Formula & Symmetry & Case & Method & Remark & Result \\
\hline
SrIn3 & P63/mmc & (10-12) surface & r2SCAN+rVV10 & - & vacuum work function 3.46 eV \\
CuCd$_2$GaTe$_4$ & No. 121 & - & DD-r2SCANH with spin-orbit coupling & - & calculated band gap E$_g$ 1.09 eV \\
MgHg$_3$Te$_4$ & No. 215 & phosphorus in an interstitial position (P$_\text{i}$) & r2SCAN+rVV10 & - & P–host binding energy for a single guest atom -2.19 eV; volume occupied by a single inserted P atom -7.5 Å³; net cell magnetic moment change ΔM for one added P atom 1 μB \\
cubic CaZrO$_3$ & No. 221 & (100) surface & r²SCAN & - & surface energy per unit area 0.56 J/m² \\
AgZnGaTe$_3$ & No. 8 & - & the study of doping limits (r2SCAN+rVV10, against HSE06's band edges) & - & depth of the n-type pinning level below the bottom of the conduction band 0.436 eV; p-type pinning energy relative to the VBM -0.18 eV \\
V$_3$W$_4$Mo$_4$ & No. 12 & - & r²SCAN & - & cell volume per atom 15.1 Å³ per atom \\
Ge2TeSe & R-3m & (10-14) surface & r2SCAN+rVV10 & the crystal distorts in a learned potential & electron affinity at the semilocal level 3.87 eV; depth of the valence band maximum below the vacuum level in semilocal DFT 4.07 eV \\
Hf7ZrO16 & P1 & - & r2SCAN+rVV10 & - & formation energy from the elements -3.84 eV/atom \\
Mn$_3$Ni & No. 194 & - & r²SCAN & - & shear modulus of elasticity 65 GPa; tensile modulus 164 GPa \\
PrRhAl & No. 62 & (101) surface & the study of adsorption in HSE06 (starting from r2SCAN's structures) & - & Cl adsorption energy (HSE06) -2.363 eV \\
D022 HfAl3 & I4/mmm & - & r2SCAN+rVV10 & - & elongation of the Wulff shape 1.09; equilibrium crystal shape (ECS) flatness 1; surface area fraction of the dominant form on the equilibrium crystal shape 42 %; Wulff-averaged surface energy 1.91 J/m²; formation energy of a 5 nm nanoparticle -0.167 eV/atom; ECS sphericity 0.95 \\
Eu$_3$Pb$_7$ & No. 65 & - & r²SCAN & - & net spin moment 0.00 μ_B/atom \\
Ge$_2$BAs & No. 122 & - & HSE & - & calculated E$_g$^dir 0.75 eV; calculated band gap with SOC 0.57 eV \\
Sn3S4 & C2/m & (201) surface & r2SCAN+rVV10 & - & surface energy per unit area 0.22 J/m² \\
Ti(CO$_3$)$_2$ & No. 14 & - & r2SCANh & - & cell volume per atom 11.6 Å³ per atom \\
Mg2NF & I41/amd & - & r2SCAN+rVV10 & - & energy of the self-trapped hole level above the valence band maximum 1.25 eV; self-trapped hole (STH) binding energy 0.32 eV \\